Calculated properties

crystal & symmetry & case & theory & remark & formation energy [eV] \\
\hline
Mg$_{3}$RuRh$_{2}$Sn$_{3}$ & P$\bar{6}$2m, #189 & neutral Mg vacancy, pure-element reservoirs, 27-atom supercell & r2SCAN & - & 1.87 \\
InGaAlAs$_{3}$ & P3m1, #156 & neutral Al vacancy, pure-element reservoirs, 24-atom supercell & optPBE-vdW & doubtful & 3.43 \\
Y8SiBi3Te4 & R-3m & neutral Te vacancy (site 2 of 2), 32-atom cell, from the pure elements & AM05 & doubtful: it includes the strain energy of another functional's geometry & 3.83 \\
LaRhAl$_{11}$ & P$\bar{1}$, #2 & neutral native Rh interstitial, pure-element reservoirs, 26-atom supercell & WC & doubtful: it includes the strain energy of another functional's geometry & -0.43 \\
InGa$_{3}$NAs$_{3}$ & Pm, #6 & neutral As vacancy (next to 2 Ga and 2 In), pure-element reservoirs, 32-atom supercell & r2SCAN+rVV10 & doubtful: it includes the strain energy of another functional's geometry & 1.74 \\
MgLa$_{2}$Ni$_{4}$Ge$_{3}$ & P$\bar{4}$m2, #115 & neutral Ni-on-La antisite, pure-element reservoirs, 30-atom supercell & r2SCAN+rVV10 & - & 4.23 \\
Sc$_{6}$Ir$_{5}$Pt & Cmmm, #65 & neutral Sc vacancy (next to 7 Ir, 1 Pt and 6 Sc), pure-element reservoirs, 36-atom supercell & r2SCAN & doubtful & 3.87 \\
Mo$_{2}$VO$_{6}$ & P4$_{2}$/mnm, #136 & neutral O vacancy (site 1 of 2), pure-element reservoirs, 36-atom supercell & LDA & doubtful: it includes the strain energy of another functional's geometry & 6.19 \\
TiTaMoRu & F$\bar{4}$3m, #216 & neutral Ru-on-Ti antisite, pure-element reservoirs, 32-atom supercell & SG4 & doubtful: it includes the strain energy of another functional's geometry & 1.16 \\
NbVO$_{5}$ & P4/nmm, #129 & neutral native vanadium interstitial, pure-element reservoirs, 28-atom supercell & PBEsol & doubtful & -0.96 \\
Ti$_{2}$ZnAl$_{3}$ & P6$_{3}$/mmc, #194 & neutral Zn-on-Ti antisite, pure-element reservoirs, 36-atom supercell & vdW-DF2 & doubtful: it includes the strain energy of another functional's geometry & 1.55 \\
BaTi$_{4}$O$_{6}$ & P4/mmm, #123 & neutral O vacancy (4-fold site), pure-element reservoirs, 33-atom supercell & PBEsol & - & 6.76 \\
ordered Sn$_{0.3125}$Ge$_{0.5625}$Si$_{0.125}$ & Cm, #8 & neutral Ge vacancy (site 7 of 9), pure-element reservoirs, 48-atom supercell & HSE06 & doubtful: it includes the strain energy of another functional's geometry & 2.95 \\
beta-Hg & I4/mmm, #139 & neutral Hg vacancy, pure-element reservoirs, 32-atom supercell & vdW-DF2 & doubtful: it includes the strain energy of another functional's geometry & -0.86 \\
Ir$_{2}$RhAl$_{3}$ & P4/mmm, #123 & neutral Ir vacancy, pure-element reservoirs, 24-atom supercell & HSE06 & doubtful: it includes the strain energy of another functional's geometry & 2.31 \\
Hf$_{3}$SSe$_{3}$Te$_{2}$ & P3m1, #156 & neutral Te vacancy (site 1 of 2), pure-element reservoirs, 36-atom supercell & MS-PBEl & doubtful: it includes the strain energy of another functional's geometry & 2.87 \\
ordered YHf$_{0.5}$Zr$_{0.5}$N$_{2}$ & P2/m, #10 & neutral Hf vacancy, pure-element reservoirs, 64-atom supercell & HSE06 & doubtful: it includes the strain energy of another functional's geometry & 3.74 \\
HfZr$_{3}$NbN$_{5}$ & I4mm, #107 & neutral Nb-on-Hf antisite, pure-element reservoirs, 50-atom supercell & PET-OMAD-S (machine-learned potential) & doubtful: the cells may differ in a second way, such as a distortion that only some of them made, so their differences needn't come from the stated change & 1.52 \\
ordered Sn$_{0.25}$Si$_{0.75}$ & Pm, #6 & neutral Sn vacancy (site 1 of 3), supercell of 24 atoms, under silicon-rich conditions & LDA & doubtful: it includes the strain energy of another functional's geometry & 1.92 \\
LaRhPdSbAs & P4/nmm, #129 & neutral Rh vacancy, pure-element reservoirs, 30-atom supercell & PET-OMAD-S (machine-learned potential) & - & 1.12 \\
Cd$_{7}$S$_{3}$SeTe$_{3}$ & R3m, #160 & neutral Cd vacancy (site 7 of 7), pure-element reservoirs, 42-atom supercell & MACE-MPA-0+D3(BJ) (machine-learned potential) & - & 2.66 \\
Sn$_{4}$PtS$_{10}$ & P$\bar{3}$m1, #164 & neutral Sn vacancy (site 2 of 2), pure-element reservoirs, 45-atom supercell & r2SCAN+D3(BJ) & - & 3.68 \\
IrZnGa & P$\bar{6}$2m, #189 & neutral Zn vacancy, pure-element reservoirs, 27-atom supercell & r2SCAN+SOC & doubtful: it includes the strain energy of another functional's geometry & 1.43 \\
Sc$_{4}$Pt$_{2}$PdAg & R$\bar{3}$m, #166 & neutral Sc-on-Pt antisite, pure-element reservoirs, 32-atom supercell & r2SCAN & - & 3.51 \\